Calculated properties

formula & case & method & remark & result \\
\hline
α-cristobalite SiO2(101) with 4.9 single silanols per nm² & Si atom (in C3H7Cl2Si; bonded to C and 2 Cl, and to O of the surface) of the adsorbed product of the step O-H* + Si(nPr)Cl3 → O-Si(nPr)Cl2* + HCl, coverage 0.61 per nm² & PBEsol ΔSCF on r2SCAN+rVV10 geometries & its lab check passed, but had no case like this; the product may have lower forms & silicon 2p3/2 ionisation energy referred to the adsorbate-free surface's vacuum level after calibration against a single measured line 108.32 eV; Si 2p3/2 core-level shift with respect to the substrate line -0.08 eV \\
unpassivated silicon (100) in the p(2×2) tilted-dimer structure & Si atom (in H8NSi3; bonded to 3 H and N; Si-N 1.70 Å) of reacted trisilylamine (split into H8NSi3 (on Si) and H (on Si)), surface concentration Γ = 0.85 nm⁻² & PBEsol ΔSCF on r2SCAN+rVV10 geometries & its lab check passed, but had no case like this; other products may be lower & silicon 2p3/2 ionisation energy referred to the adsorbate-free surface's vacuum level after calibration against a single measured line 106.41 eV; Si 2p3/2 core-level shift with respect to the substrate line 2.07 eV \\
clean NiSi(010) (Pnma setting, b the shortest axis) & Si atom (in I2Si; bonded to 2 I, and to 2 Si of the surface) of reacted SiI4 (split into I2Si (on Ni and Si) and 2 × I (on Ni and Si)), surface concentration Γ = 0.89 nm⁻² & RPBE ΔSCF on r2SCAN+rVV10 geometries & its lab check passed, but had no case like this; the thin slab distorts; the surface is metastable, as it has a lower form; other products may be lower & Si 2p3/2 binding energy (referenced to the Fermi level, calibrated to one measured line) 100.14 eV; Si 2p3/2 core-level shift with respect to the substrate line 0.47 eV \\